DFT results

- Hf3Ru4Al (space group R-3m, rhombohedral): HSE06 (remark: without LO-TO splitting) ω_max(Γ) 277 cm-1
- Li3MgO (space group Pm-3m, cubic): PBEsol (remark: without LO-TO splitting) ω_max(Γ) 423 cm-1
- CoPdB2 (space group Pmc21): PBEsol (remark: without LO-TO splitting) ω_max(Γ) 790 cm-1
- Ni5ZnAl2 (space group Cmmm, orthorhombic): PET-OMat-S (machine-learned potential) (remark: without LO-TO splitting) ω_max(Γ) 328 cm-1
- Zr2In2C (space group R-3m, rhombohedral): PET-OMAD-S (machine-learned potential) (remark: without LO-TO splitting) ω_max(Γ) 586 cm-1
- MgSn3 (space group Pm-3m, cubic): PET-OMat-S (machine-learned potential) (remark: without LO-TO splitting) ω_max(Γ) 131 cm-1
- Pd3Si4 (space group R-3m, rhombohedral): PET-MAD-S 1.6 (machine-learned potential) (remark: without LO-TO splitting) ω_max(Γ) 381 cm-1
- Sr2AuP (space group R3m, rhombohedral): LC-ωPBE+SOC (remark: without LO-TO splitting) ω_max(Γ) 234 cm-1